Computed values

1. orthorhombic ordered W$_{0.5}$Mo$_{0.5}$Si$_2$ (Cmme, No. 67), (010) in-plane biaxial strain of +2%, no out-of-plane cell relaxation: CHGNet 0.3.0 (machine-learned potential) energy relative to the unstrained cell 10.89 meV/atom, mean in-plane stress, positive in tension 5.291 GPa
2. rhombohedral Na$_2$HCl (R$\bar{3}$m, No. 166), +1% biaxial strain parallel to (10$\bar{1}$0): PBEsol energy relative to the unstrained cell 0.166 meV/atom, mean in-plane stress, positive in tension 0.435 GPa